Hf2IrGe (P21/m); r2SCAN meta-GGA; average Hf Bader charge 1.71 e; average Ir Bader charge -2.26 e; average Ge Bader charge -1.15 e